DFT results

a Se vacancy with added 2 H near the interface of amorphous HfO2 on monolayer WSe2 (defect depth 1.6 Å from interface 1, host monolayer WSe₂) was studied in TASK (remark: one site in one model; the same calculation in HSE06 missed its lab check), where its transition level above valence band of monolayer WSe2 (+2/+1) equals 0.35 eV, its transition level above valence band of monolayer WSe2 (+1/0) equals 0.37 eV and its transition level above valence band of monolayer WSe2 (0/-1) equals 1.12 eV.